First-principles data

[DFT (r2SCAN)] PuB4 (No. 127): average Bader charge of Pu = 1.54 e, average Bader charge of B = -0.39 e
[r2SCAN+rVV10] Bi2GeS4 (No. 62): average Bader charge of Bi = 1.35 e, average Bader charge of Ge = 0.91 e, average Bader charge of S = -0.90 e